DFT results

bulk SiGe (F-43m) in which In substitutes for 6.25% of the Ge (N_In = 1.5×10²¹ cm⁻³), ordered alloy supercell, periodic charge-neutral doping, pristine r2SCAN lattice constants, SOC not included / DFT (r2SCAN) (remark: not checked against measurements) / Fermi level below the valence band edge 0.405 eV / Fermi level below the conduction band edge 1.031 eV
bulk SiGe (F-43m) in which B substitutes for 6.25% of the Ge (N_B = 1.5×10²¹ cm⁻³), ordered alloy supercell, periodic charge-neutral doping, pristine r2SCAN lattice constants, SOC not included / TASK on r2SCAN geometries (remark: not checked against measurements) / Fermi level below the valence band edge (undoped host with as many holes in jellium) 0.499 eV